DFT results

Calculations on TaSi₂(10-11) covered by HfSi(001) with r2SCAN+rVV10 yield an ideal work of separation (W_sep) of 2.71 J/m2, a shortest film–substrate distance of 2.38 Å and a work function difference (HfSi minus TaSi₂) of -0.81 eV.
With r2SCAN+rVV10, we obtain for ScAlO₃(100) covered by Ba₂OTe(001) an ideal work of separation (W_sep) of 0.57 J/m2, a shortest film–substrate distance of 2.85 Å and a dipole potential step across the interface of -0.48 eV.
With r2SCAN+rVV10, we obtain for Fm-3m NiSi2(110) on P63/mmc MoTe2(0001) (remark: this method failed a lab check: work of separation) an ideal work of separation (W_sep) of 0.42 J/m2.
Calculations on R-3m LiCoO2(10-14) on P21/c Ca3WO6(001) with r2SCAN+rVV10 yield an ideal work of separation (W_sep) of 1.59 J/m2, a shortest film–substrate distance of 1.92 Å and a dipole potential step across the interface of 0.47 eV.
Calculations on R-3m MgAl2Se4(0001) on P63/mmc YSF(0001) with r2SCAN+rVV10 yield an ideal work of separation (W_sep) of 0.38 J/m2, a shortest film–substrate distance of 3.00 Å and a dipole potential step across the interface of -0.53 eV.
With r2SCAN+rVV10, we obtain for Fm-3m K2Se(110) on I4/mmm Bi2O2Se(103) an ideal work of separation (W_sep) of 0.61 J/m2, a shortest film–substrate distance of 2.59 Å and a dipole potential step across the interface of -1.47 eV.
With r2SCAN+rVV10, we obtain for InGaAs₂(001) [zincblende (100)] covered by NbRu(111) (remark: this method failed a lab check: work of separation) an ideal work of separation (W_sep) of 2.88 J/m2.
With r2SCAN+rVV10, we obtain for diamond-type C(110) with a Nb(110) overlayer (remark: this method failed its lab check) a separation work of 5.68 J/m2, a W_adh (upper limit 2 × metal surface energy) of 4.96 J/m2 and an angle of contact of 0 °.
Calculations on Nd₂O₂Se(01-11) covered by La₄O₄Se₃(110) with r2SCAN+rVV10 yield an ideal work of separation (W_sep) of 1.04 J/m2, a shortest film–substrate distance of 2.28 Å and a dipole potential step across the interface of -0.39 eV.
With r2SCAN+rVV10, we obtain for rhombohedral MoS₂(0001) covered by Pd₂Si(0001) (remark: this method failed a lab check: work of separation) an ideal work of separation (W_sep) of 1.15 J/m2.
Calculations on SiC(110) [F-43m] covered by BiGaO₃(001) with r2SCAN+rVV10 yield an ideal work of separation (W_sep) of 2.21 J/m2, a shortest film–substrate distance of 1.66 Å and a dipole potential step across the interface of -0.29 eV.
With r2SCAN+rVV10, we obtain for P63/mmc VP(10-10) on Fm-3m Ca(100) an ideal work of separation (W_sep) of 1.72 J/m2, a shortest film–substrate distance of 2.75 Å and a work function difference (VP minus Ca) of 2.06 eV.
With r2SCAN+rVV10, we obtain for TiO₂(112) [I4₁/amd] covered by Li₂Te(111) an ideal work of separation (W_sep) of 0.49 J/m2, a shortest film–substrate distance of 1.90 Å and a dipole potential step across the interface of -0.97 eV.
With r2SCAN+rVV10, we obtain for Cu(111) on NbSi2(0001) (C40 structure) a separation work of 3.51 J/m2, a W_adh (upper limit 2 × metal surface energy) of 3.51 J/m2, an angle of contact of 26 ° and a separation between the metal and substrate slabs of 2.08 Å.
With r2SCAN+rVV10, we obtain for cubic CdSe(100) covered by TaNi₂(001) (remark: this method failed a lab check: work of separation) an ideal work of separation (W_sep) of 2.25 J/m2.
Calculations on Cu₂GeS₃(010) covered by CdTe(110) with r2SCAN+rVV10 yield an ideal work of separation (W_sep) of 0.33 J/m2, a shortest film–substrate distance of 2.59 Å and a dipole potential step across the interface of -0.35 eV.
With r2SCAN+rVV10, we obtain for Fm-3m TiN(100) on I-4 Ni3P(110) an ideal work of separation (W_sep) of 2.48 J/m2, a shortest film–substrate distance of 1.96 Å and a work function difference (TiN minus Ni₃P) of -2.04 eV.
Calculations on CeO₂(110) with an Ag(111) overlayer with r2SCAN+rVV10 (remark: this method failed a lab check: a work of adhesion's change between two substrates) yield a separation work of 0.81 J/m2, a W_adh (upper limit 2 × metal surface energy) of 0.81 J/m2 and an angle of contact of 110 °.
Calculations on cubic GaN(110) covered by YScO₃(100) with r2SCAN+rVV10 yield an ideal work of separation (W_sep) of 2.18 J/m2, a shortest film–substrate distance of 1.85 Å and a dipole potential step across the interface of -1.07 eV.
Calculations on TiRu(111) covered by Ag(111) with r2SCAN+rVV10 yield an ideal work of separation (W_sep) of 2.85 J/m2, a shortest film–substrate distance of 2.58 Å and a work function difference (Ag minus TiRu) of 0.22 eV.
With r2SCAN+rVV10, we obtain for I4/mmm Pa(101) on R-3m Pt3Te4(0001) an ideal work of separation (W_sep) of 2.07 J/m2, a shortest film–substrate distance of 2.97 Å and a work function difference (Pa minus Pt₃Te₄) of -1.23 eV.
Calculations on NaLuS₂(10-14) covered by Nb₂Se(001) with r2SCAN+rVV10 (remark: this method failed a lab check: work of separation) yield an ideal work of separation (W_sep) of 0.64 J/m2.
Calculations on P42/mnm Ti2N(210) on P21/c La2Si2O7(001) with r2SCAN+rVV10 (remark: this method failed a lab check: work of separation) yield an ideal work of separation (W_sep) of 1.60 J/m2.
With r2SCAN+rVV10, we obtain for InAs(100) covered by BaMoO₃(100) (remark: this method failed a lab check: work of separation) an ideal work of separation (W_sep) of 1.03 J/m2.